Computed values

wurtzite gallium(III) nitride, Au at an interstitial site, charge 0, spin 1/2, about C1 symmetry, nucleus: N with 4 Ga at 1.90 to 1.96 Å, 1.9 Å from the atom with the most spin; hybrid DFT (HSE06); isotropic ¹⁴N hyperfine coupling a: 26.5 MHz; axial ¹⁴N hyperfine coupling b (A∥ = a + 2b): 3.52 MHz; quadrupole coupling eQVzz/h of ¹⁴N: -1.19 MHz; field-gradient asymmetry η: 0.68; net spin on the atom (in its Voronoi cell): 0.071 electrons; net s spin on the atom (in its PAW sphere): 0.009 electrons
wurtzite AlN (space group P63mc), Cr on Al's site, charge +1, spin 1, about C3v symmetry, nucleus: N with 1 Cr at 1.86 Å and 3 Al at 1.93 to 1.94 Å, 1.86 Å from the atom with the most spin, mean of 3 alike; hybrid DFT (HSE06); isotropic ¹⁴N hyperfine coupling a: -4.00 MHz; axial ¹⁴N hyperfine coupling b (A∥ = a + 2b): -1.20 MHz; quadrupole coupling eQVzz/h of ¹⁴N: 0.72 MHz; field-gradient asymmetry η: 0.35; net spin on the atom (in its Voronoi cell): -0.018 electrons; net s spin on the atom (in its PAW sphere): -0.003 electrons
boron nitride (BN) (space group F-43m), substitutional Zn impurity at the B site, charge 0, spin 1/2, about C3v symmetry, nucleus: N with 3 B at 1.53 Å and 1 Zn at 1.86 Å, with the most spin; DD-PBE0 on HSE06 geometries; isotropic ¹⁴N hyperfine coupling a: 16.5 MHz; axial ¹⁴N hyperfine coupling b (A∥ = a + 2b): 22.5 MHz; quadrupole coupling eQVzz/h of ¹⁴N: 1.98 MHz; net spin on the atom (in its Voronoi cell): 0.387 electrons
β-silicon nitride (space group P63/m), substitutional Hg impurity at the Si site, charge -3, spin 1/2, about Cs symmetry, nucleus: N with 3 Si at 1.72 to 1.77 Å, 3.09 Å from the atom with the most spin, mean of 2 alike; PBEsol on HSE06 geometries (remark: this charge is never the stable one); isotropic ¹⁴N hyperfine coupling a: 2.45 MHz; axial ¹⁴N hyperfine coupling b (A∥ = a + 2b): 0.83 MHz; quadrupole coupling eQVzz/h of ¹⁴N: -2.16 MHz; net spin on the atom (in its Voronoi cell): 0.021 electrons